r2SCAN run on Hf4Si2CN (P-3m1, no. 164) finished: bulk modulus = 179 GPa
r2SCAN run on LiTiZr2O6 (I4/m), on the lattice of LiTiPb2O6 finished: density of states within about 0.2 eV of the Fermi level = 0.263 states/eV per atom, spin polarisation near the Fermi level = 93.11 %, largest spin moment on one atom = 0.362 μB